Calculated properties

amorphous HfO2 with 6.7 OH per nm², reaction C6H5S* + H2O → PhSH + OH* at a full inhibitor layer of benzenethiol (bound by PhSH + OH* → C6H5S* + H2O; 4.2 per nm²), 1.19 nm² cell, gas at 10 Pa | transition-state theory on optB88-vdW//r2SCAN+rVV10 (remark: r2SCAN+rVV10 missed its lab check on layers' densities and losses; a higher saddle may lie on the way; an unconfirmed saddle; one patch of a glass that a learned potential made; the loss may only thin the layer; the top comes before the co-reactant splits; with estimated vibrations) | base-10 logarithm of the per-site net rate in s⁻¹ at 150 °C, assuming no competing reactions -1.3 | base-10 logarithm of the per-site net rate in s⁻¹ at 250 °C, assuming no competing reactions -0.4 | base-10 logarithm of the per-site net rate in s⁻¹ at 350 °C, assuming no competing reactions 0.2 | base-10 logarithm of the per-site net rate in s⁻¹ at 450 °C, assuming no competing reactions 0.7
amorphous Si₃N₄, surface groups: 4.3 NH₂/nm² + 4.3 NH/nm², reaction N-H* + RuCp2 → N-Ru(C5H5)* + CpH (RuCp2 = bis(cyclopentadienyl)ruthenium) at a full inhibitor layer of acetylacetone (enol) (bound by Hacac + NH2* → C5H7O2* + NH3; 3.4 per nm²), less one molecule per cell,, cell footprint 1.16 nm², gas pressure set to 10 Pa | transition-state theory on rev-vdW-DF2//r2SCAN+rVV10 (remark: not checked against measurements; its edge-sharing tetrahedra may be unusually reactive; one patch of a glass that a learned potential made; the slab has a lower form; with estimated vibrations) | base-10 logarithm of the per-site net rate in s⁻¹ at 150 °C, assuming no competing reactions -35.2 | base-10 logarithm of the per-site net rate in s⁻¹ at 250 °C, assuming no competing reactions -28.6 | base-10 logarithm of the per-site net rate in s⁻¹ at 350 °C, assuming no competing reactions -24.1
clean W(110) surface, reaction SiH3(NiPr2) → SiH2(NiPr2)* + H* (SiH3(NiPr2) = (diisopropylamino)silane) at a full inhibitor layer of aniline (bound by aniline → C6H6N* + ½ H2; 2.0 per nm²), less one molecule per cell,, cell footprint 1.48 nm², gas pressure set to 10 Pa | transition-state theory on rev-vdW-DF2//r2SCAN+rVV10 (remark: not checked against measurements; other bonds change too; with estimated vibrations) | base-10 logarithm of the per-site net rate in s⁻¹ at 150 °C, assuming no competing reactions 4.3 | base-10 logarithm of the per-site net rate in s⁻¹ at 250 °C, assuming no competing reactions 4.3 | base-10 logarithm of the per-site net rate in s⁻¹ at 350 °C, assuming no competing reactions 4.3
bare C54-TiSi2(001), reaction [C2H5O]* + MoO2Cl2 → Cl* + [C2H5O]MoO2Cl at a full inhibitor layer of ethanol (bound by EtOH → C2H5O* + H*; 5.1 per nm²), 1.57 nm² cell, gas at 10 Pa | transition-state theory on optB88-vdW//r2SCAN+rVV10 (remark: not checked against measurements; from a constrained structure, not a true saddle; other bonds change too; the slab has a lower form; the top may be a constrained point on the way into the layer; with estimated vibrations) | base-10 logarithm of the per-site net rate in s⁻¹ at 250 °C, assuming no competing reactions -1.2 | base-10 logarithm of the per-site net rate in s⁻¹ at 400 °C, assuming no competing reactions -1.2 | base-10 logarithm of the per-site net rate in s⁻¹ at 550 °C, assuming no competing reactions -1.1
bare Ru(0001), reaction Ru(tmm)(CO)3 → C7H5O3Ru* + H* (by C-H scission; Ru(tmm)(CO)3 = tricarbonyl(trimethylenemethane)ruthenium) at a full inhibitor layer of thiophene (bound by thiophene → C4H4S*; 2.5 per nm²), less one molecule per cell,, 1.57 nm² cell, gas at 10 Pa | transition-state theory on r2SCAN+rVV10 (remark: not checked against measurements; from a constrained structure, not a true saddle; the rate leaves out the wait in a deeper state, so may be far too fast; the top may be a constrained point on the way into the layer; with estimated vibrations) | base-10 logarithm of the per-site net rate in s⁻¹ at 150 °C, assuming no competing reactions 4.2 | base-10 logarithm of the per-site net rate in s⁻¹ at 250 °C, assuming no competing reactions 4.1 | base-10 logarithm of the per-site net rate in s⁻¹ at 350 °C, assuming no competing reactions 3.8
bare TiN(100) slab, reaction MoCl5 → MoCl4* + Cl* at a full inhibitor layer of 1-hexyne (bound by BuCCH → C6H9* + ½ H2; 5.6 per nm²), less one molecule per cell,, cell footprint 1.78 nm², gas pressure set to 10 Pa | transition-state theory on optB88-vdW//r2SCAN+rVV10 (remark: not checked against measurements; from a constrained structure, not a true saddle; other bonds change too; the adsorbed precursor is ionized, so this holds only at about one per cell; the inhibitors move aside, over an unknown barrier; the top may be a constrained point on the way into the layer; with estimated vibrations) | base-10 logarithm of the per-site net rate in s⁻¹ at 250 °C, assuming no competing reactions 4.1 | base-10 logarithm of the per-site net rate in s⁻¹ at 400 °C, assuming no competing reactions 4.1 | base-10 logarithm of the per-site net rate in s⁻¹ at 550 °C, assuming no competing reactions 3.9
amorphous SiO₂ with 4.1 OH/nm², reaction [C2F3O2]* + Hf(NMe2)4 → NMe2* + [C2F3O2]Hf(NMe2)3 (Hf(NMe2)4 = tetrakis(dimethylamido)hafnium) at a full inhibitor layer of CF3COOH (bound by CF3COOH + OH* → C2O2F3* + H2O; 3.4 per nm²), cell footprint 1.45 nm², gas pressure set to 10 Pa | transition-state theory on ωB97M-V//r2SCAN+rVV10 (remark: not checked against measurements; a higher saddle may lie on the way; from a constrained structure, not a true saddle; one patch of a glass that a learned potential made; the by-product is still bonded; the separated products may be too high; the slab has a lower form; with estimated vibrations) | base-10 logarithm of the per-site net rate in s⁻¹ at 150 °C, assuming no competing reactions 2.3 | base-10 logarithm of the per-site net rate in s⁻¹ at 250 °C, assuming no competing reactions 0.8 | base-10 logarithm of the per-site net rate in s⁻¹ at 350 °C, assuming no competing reactions -0.1
clean Mo(110) surface, reaction Hf(NMe2)4 → C8H23HfN4* + H* (by C-H scission; Hf(NMe2)4 = tetrakis(dimethylamido)hafnium) at a full inhibitor layer of aniline (bound by aniline → C6H6N* + ½ H2; 2.6 per nm²), less one molecule per cell,, cell footprint 1.54 nm², gas pressure set to 10 Pa | transition-state theory on r2SCAN+rVV10 (remark: not checked against measurements; assumes that the H is carried off; with estimated vibrations) | base-10 logarithm of the per-site net rate in s⁻¹ at 150 °C, assuming no competing reactions 3.1 | base-10 logarithm of the per-site net rate in s⁻¹ at 250 °C, assuming no competing reactions 1.3 | base-10 logarithm of the per-site net rate in s⁻¹ at 350 °C, assuming no competing reactions 0.2